Computed values

When Ni-site Co (CoNi) in trirutile-type NiTa2O6 (substituted fraction x = 1/4) is calculated with BEEF-vdW (remark: doubtful: it includes the strain energy of another functional's geometry), the substitution energy is 0.5 eV. When a neutral S vacancy (next to 3 Hf) in HfPt2S2Se4 (P3m1) (36-atom cell, from the pure elements) is calculated with MS0 (remark: doubtful: it includes the strain energy of another functional's geometry), the formation enthalpy is 4.2 eV. We ran MACE-MPA-0 (machine-learned potential) on a (10-10)-oriented BaCuO2 surface (P3121) (11.4 Å thin film) and found that its surface energy γ is 0.7 J/m2. We ran PET-OMat-S (machine-learned potential) on Hf2Co4Ga3 (C2/m) and found that its average volume per atom is 14 Å³ per atom. We ran HSE06 on SrCu2Al3 (P6/mmm) (remark: doubtful) and found that its electronic density of states near the Fermi level (within about 0.4 eV) is 0.237 states/eV per atom. We ran TASK on a (100)-oriented anti-B-sesquioxide-type Mg3N2 surface (C2/m) (15.3 Å thin film) and found that its ionization energy is 3.8 eV. When Ge-site Nb (NbGe) (site 2 of 2) in Ge3N4 (P31c) (substituted fraction x = 1/12) is calculated with HSE06, the calculated maximum gap around the Fermi energy is 2.199 eV, the calculated HOMO-LUMO gap is 1.028 eV, the total spin moment per cell is 1 μ_B and the largest on-site spin moment is 0.490 μ_B. When W-site La (LaW) in WAl5 (P6322) (12.5% La substitution) is calculated with r²SCAN+SOC, the electronic density of states near the Fermi level (within about 0.4 eV) is 0.285 states/eV per atom.